Within r2SCAN meta-GGA, an In atom (neighbours O at 2.10, 2.10, 2.13 and 2.14 Å; H at 2.06 Å; nearest metal Zn at 3.05 Å; 2.06 Å from the defect) at interstitial H (charge 0; as H on metal; nearest metals Zn at 1.8 Å, In at 2.1 Å, In at 2.7 Å, Ga at 3.2 Å and In at 3.5 Å) in amorphous phase of InGaZnO4 (270 K/ps quench) (remark: a learned potential made the glass; the structure isn't a minimum in HSE06; this method's Ga and In couplings were 30 to 70% too small in two measured radicals; the isotropic part lacks core polarization; this form is never the stable one in HSE06) is found to have an isotropic ¹¹⁵In hyperfine coupling of -265 MHz, a principal ¹¹⁵In hyperfine value (smallest in size) of -230 MHz, a principal ¹¹⁵In hyperfine value (middle in size) of -278 MHz and a principal ¹¹⁵In hyperfine value (largest in size) of -286 MHz. Within LAK + Landauer transport, Ru at the Σ9 (221)[1-10] symmetric tilt grain boundary in bcc Mo (substituting for Mo, 3.36 solute atoms per nm²) (remark: the same calculation in r2SCAN missed its lab check on pure metals' clean boundaries; may not be converged) is found to have a specific resistance added to the clean boundary's of 0.049 fΩ m², a specific resistance of 0.993 fΩ m², a mean electron reflection probability of 53.3 % and a Landauer conductance per area of 0.5369 ×10¹⁵ S/m². A freestanding 0.67 nm (110) film of cubic Rh (Fm-3m, No. 225) (5 atomic layers, with 9.8 N atoms/nm² adsorbed in an ordered layer on the top face) was studied in r2SCAN meta-GGA (remark: magnetic here, unlike the bulk, perhaps spuriously), where its relaxed interlayer spacing (layers 1 and 2 from the top) equals 1.581 Å, its relaxed interlayer spacing (layers 2 and 3 from the top) equals 1.402 Å and its relaxed interlayer spacing (layers 3 and 4 from the top) equals 1.374 Å. Within r²SCAN on HSE06 geometries, the O(i)-Ge(Si) complex in beta-Si3N4 (charge -1, spin 1/2, about C1 symmetry, nucleus: Si with 4 N at 1.71 to 1.74 Å, 2.84 Å from the atom with the most spin) (remark: this charge is never the stable one) is found to have a net spin on the atom (in its Voronoi cell) of 0.000 electrons. The etch step (*O)3Si(CH3) + HF(g) + NH3(g) → (*O)2SiF(CH3) + *OH + NH3(g) (HF breaking the Si-O back bond, with NH3 as the proton's relay) on a-SiO2 surface at a coverage of 4.1 Si-CH3 nm⁻² (at the Si that starts bonded to O at 1.62, O at 1.64, O at 1.67 and C at 1.85 Å, whose 1.62 Å bond breaks, 1.45 nm² cell) was studied in r²SCAN+rVV10 (remark: one patch of a glass that a learned potential made; one site of one small amorphous model), where its zero-point correction to the activation barrier (from the adsorbed state) equals 0.01 eV, its zero-point correction to the transition-state energy (relative to the separated reactants) equals 0.17 eV and its zero-point correction to the co-adsorption energy of both molecules before reaction equals 0.16 eV. Within HSE06 hybrid DFT, the Va(O)-Ti(Hf) complex in m-HfO2 (charge -2, spin 1, on the O site with 4 Hf at a mean 2.20 Å, about C1 symmetry, nucleus: Hf with 7 O at 2.08 to 2.27 Å, 3.39 Å from the atom with the most spin) (remark: hardly checked against measurements for such a metal; the isotropic part lacks core polarization) is found to have a principal ¹⁷⁷Hf hyperfine value (smallest in size) of 4.62 MHz, a principal ¹⁷⁷Hf hyperfine value (middle in size) of 4.89 MHz and a principal ¹⁷⁷Hf hyperfine value (largest in size) of 5.07 MHz. Within r²SCAN+rVV10, one Cu adatom on Cl/Si(100)-(2×1) with Cl–Si–Si–Cl dimers (remark: may depend on the cell and k-mesh) is found to have a distance to the nearest Cl atom (at the easiest hop's saddle) of 2.29 Å, a height above the clean surface's outermost atom (at the easiest hop's saddle) of -1.72 Å and a magnitude of its Hirshfeld spin moment (at the easiest hop's saddle) of 0.00 μB. the gas-phase dissociation YH(vinyl)2⁻ → Y(vinyl)2⁻ + H was studied in ωB97M-V//ωB97X-D3(BJ) (remark: not checked against measurements), where its dissociation energy at 0 K equals 2.88 eV.